Computed values

As on Si's site with added H near the interface of SiO2 on Si0.75Ge0.25(001) strained to Si, 3.5 Å from interface 1 on the Si0.75Ge0.25 side | HISS (remark: one site in one model; the passivant doesn't stay bonded at the defect; its depth differs with its charge; the same calculation in HSE06 missed its lab check) | thermodynamic charge-state transition energy (+1/0) from the valence band top of Si0.75Ge0.25: 0.17 eV
Ge interstitial near the interface between HfO2/SiO2 and Si0.75Ge0.25(001) strained to Si, 7.0 Å into the Si0.75Ge0.25 from interface 4, the lower (001) face of Si0.75Ge0.25 against SiO2, bonded to 2 Ge + 4 Si at charge +2, bonded to 3 Si at charge -2 | HSE (remark: one site in one model; a metastable level; this method missed its lab check) | thermodynamic charge-state transition energy (+2/+1) from the valence band top of Si0.75Ge0.25: 0.57 eV | thermodynamic transition level (+2/+1), energy below the conduction band edge of Si0.75Ge0.25: 0.35 eV | (+2/+1) charge transition level above the VBM of amorphous HfO2: 4.04 eV | trap depth below the conduction band of amorphous HfO2, +2/+1 transition: 1.51 eV | (+2/+1) charge transition level above the VBM of amorphous SiO2: 4.61 eV | trap depth below the conduction band of amorphous SiO2, +2/+1 transition: 2.86 eV